DFT results

Nb4Ni4Si7 [I4/mmm], (110) surface, no spin by r²SCAN -> γ_surf 2.01 J m⁻²
Hf (hafnium metal) [P6/mmm, no. 191], (20-21) face by r²SCAN -> γ_surf 2.03 J m⁻²